Simulation summary

Calculations on a surface Zn atom (bonded to 4 O; 2.6 Å below the adsorbate-free surface's top heavy atom; one of 2 alike) beside reacted SiMe3Cl (split into C3H9Si (on O) and Cl (on In)) on amorphous InGaZnO4 with a surface OH density of 6.9 nm⁻² (at a coverage of 0.86/nm²) with PBEsol ΔSCF on r2SCAN+rVV10 geometries (remark: its lab check passed, but had no case like this; one small patch, and a learned potential made the glass; the surface is metastable, as it has a lower form; its calibration, in a metal, may not carry over; other products may be lower) yield an E_B(Zn 2p3/2) (adsorbate-free surface E_vac = 0, calibrated to one experimental line) of 1026.01 eV.

Calculations on a C atom (bonded to 3 H and C; 2.4 Å above the adsorbate-free surface's top heavy atom) of intact adsorbed C2H6 on (2×2)-O_hcp/Ru(0001) at θ_O = 0.25 (at a coverage of 0.99/nm²) with r2SCAN ΔSCF on r2SCAN+rVV10 geometries (remark: not checked against measurements) yield a C 1s core-level shift relative to C bonded to 3 H and one C in gas-phase C2H6 after adding the work function of the adsorbate-free surface of -1.14 eV, a C 1s core-level shift in the initial-state approximation (referenced to C bonded to 3 H and C in gas-phase C2H6, with the pre-adsorption work function added) of 0.82 eV and a final-state contribution to the C 1s core-level shift relative to C bonded to 3 H and C in gas-phase C2H6 after adding the work function of the adsorbate-free surface of -1.96 eV.

Calculations on 1-octanethiol adsorbed on OH-terminated amorphous SiO2 (4.1 OH nm⁻²) (cell footprint 2.90 nm², gas pressure set to 10 Pa) with transition-state theory on ωB97M-V//r2SCAN+rVV10 (remark: not checked against measurements; one patch of a glass that a learned potential made; the slab has a lower form) yield a common logarithm of the fraction of sites occupied by the intact molecule at equilibrium at 250 °C, disregarding reactions of -5.2.

With RPBE//rev-vdW-DF2, we obtain for the reaction Mo(CH2CHCH2)(CO)* → Mo(CO)* + CH2CHCH2* on Mo(321) (remark: this method puts whole depositions too far uphill) a reaction energy E_rxn, non-interacting separate adsorbates of 0.15 eV.

With r2SCAN+rVV10, we obtain for the reaction SiHCl(g) → SiHCl* (addition to dangling bonds; the Si atom bridges the two sites) at two neighbouring rebonded atoms at a step's foot (bare Si and bare Si) on stepped silicon (001)-(2×1) surface, rebonded SB edge structure, all other surface sites capped by H (4.73 nm² slab cell) (remark: this method missed its lab check on barriers; a spin crossing wasn't calculated; no saddle was found; the barrier from the intact adsorbed state is unknown) a reaction barrier referenced to the starting point of the path of 0.00 eV.

Calculations on the gas-phase reaction GaH2(iBu) → GaH2 + iBu with a collision-limit estimate on ωB97M-V//PBE0-D3(BJ) (remark: not checked against measurements) yield a log10 of an upper bound on the high-pressure rate constant in s⁻¹ at 200 °C of -14.2, a log10 of an upper bound on the high-pressure rate constant in s⁻¹ at 300 °C of -8.4 and a log10 of an upper bound on the high-pressure rate constant in s⁻¹ at 400 °C of -4.4.

With r2SCAN ΔSCF on r2SCAN+rVV10 geometries, we obtain for a surface Ge atom (bonded to H and 2 Ge, and to C of the adsorbate; 0.1 Å above the adsorbate-free surface's top heavy atom) beside reacted hexafluorobutadiene (inserted into a surface Ge-Si bond) on (2×1)-reconstructed Si0.5Ge0.5(100) with each dimer atom capped by a single H (at a coverage of 0.82/nm²) (remark: its lab check passed, but had no case like this; one random arrangement of the alloy; a 3p hole stands in for the 3d one; other products may be lower) an E_B(Ge 3d5/2) (adsorbate-free surface E_vac = 0, calibrated to one experimental line) of 34.09 eV, a Ge 3d5/2 binding energy shift relative to the substrate peak of 0.46 eV, a Ge 3d5/2 CLS in the initial-state approximation, relative to the substrate peak of 0.18 eV and a final-state relaxation term in BE(Ge 3d5/2) − BE(substrate Ge 3d5/2) of 0.28 eV.

With ωB97M-V//ωB97X-D3(BJ), we obtain for gaseous Ir(Me-amd)(C2H4)2 (name: (N,N'-dimethylacetamidinato)bis(ethylene)iridium) (remark: not checked against measurements; spin-contaminated) a VDE of the anion of 1.93 eV.

Calculations on Mn_i in t-zirconium dioxide with r2SCAN with HSE06 band edges (remark: a lower state may be missing; less sure for a partly filled d or f shell; an unsure finite-size correction; the carriers may be the host's own; a charge may not be stable; the host's gap may be too narrow) yield an E(+6/+7) - E_VBM of 0.55 eV and an E_CBM - E(+6/+7) of 5.16 eV.

With PBEsol ΔSCF on r2SCAN geometries, we obtain for the C_Al-V_O associate in alpha-aluminum oxide in R-3c (charge +1, atom: C with 2 O at 1.34 to 1.35 Å, part of the defect) (remark: such values missed their lab check; less sure, as charge may have moved towards the hole) a C 1s core-level binding energy shift relative to substitutional C on the Al site in charge state +1 of -3.06 eV.

Calculations on the reaction [C4H10N]* + HfCl4 → Cl* + [C4H10N]HfCl3 at a full inhibitor layer of butylamine (bound by BuNH2 + OH* → C4H10N* + H2O; 4.2 per nm²), less one molecule per cell, on OH-terminated amorphous HfO2 (6.7 OH nm⁻²) (lateral cell area: 1.19 nm²) with rev-vdW-DF2//r2SCAN+rVV10 (remark: not checked against measurements; from a constrained structure, not a true saddle; one patch of a glass that a learned potential made; the constraint may raise the top; the products lie above the transition state) yield an E_TS relative to the separated reactants of -0.77 eV.

Calculations on a parallel-stacked BN bilayer with the top-layer anions directly above the bottom-layer cations (layers pressed together at 0.5 GPa, registry given from bottom to top, anions as capital letters) with r2SCAN+rVV10 (remark: not checked against measurements) yield a VBM at K relative to the vacuum level above of -5.965 eV, a fraction of the VBM probability density in layer 1 from the bottom of 100 %, a fraction of the VBM probability density in layer 2 from the bottom of 0.00 %, an E_CBM at M w.r.t. the vacuum above the top surface of -0.877 eV, a layer 1 character of the conduction-band minimum (bottom layer = 1) of 37 % and a layer 2 character of the conduction-band minimum (bottom layer = 1) of 63 %.